{"formula": "NbCo", "sg": "Pmma", "xc": "DFT-PBEsol", "density of states within about 0.4 eV of the Fermi level [states/eV per atom]": 1.113, "highest zone-centre vibration of the computed cell [cm⁻¹]": 247.0}